Calculated properties

crystal & space group & functional & refractive index n & birefringence \\
\hline
YSbSiO6 & P312, No. 149 & r²SCAN, of the electrons alone, at long wavelengths & 1.880 & 0.079 \\
Ca3Sc2Ge3O12 & Ia-3d & r²SCAN, of the electrons alone, at long wavelengths & 1.881 & 0.000 \\
strontium arsenide (Sr3As14) & P21/c, No. 14 & r²SCAN, of the electrons alone, at long wavelengths & 3.222 & 0.277 \\
Cs2ZrSeCl4 & Cmcm, No. 63 & r²SCAN, of the electrons alone, at long wavelengths & 1.813 & 0.441 \\
LiAl(SO4)2 & C2/m, No. 12 & r²SCAN, of the electrons alone, at long wavelengths & 1.584 & 0.029 \\
CaNbO3(OH) & Pc, No. 7 & r²SCAN, of the electrons alone, at long wavelengths & 2.051 & 0.180 \\
lithium zinc nitride (LiZnN) & F-43m, No. 216 & r²SCAN, of the electrons alone & 2.544 & 0.000 \\
elpasolite Rb2KGaF6 & - & r²SCAN, of the electrons alone, at long wavelengths & 1.430 & 0.000 \\
cesium lanthanum oxide (CsLaO2) & P63/mmc, No. 194 & r²SCAN, of the electrons alone, at long wavelengths & 1.961 & 0.079 \\
scandium tantalum oxide (ScTaO4) & I41md, No. 109 & r²SCAN, of the electrons alone, at long wavelengths & 2.186 & 0.079 \\
Na5Li4Ta3S12 & P2/c & r²SCAN, of the electrons alone, at long wavelengths & 2.400 & 0.373 \\
NaBaRhH6 & F-43m & r²SCAN, of the electrons alone, at long wavelengths & 1.884 & 0.000 \\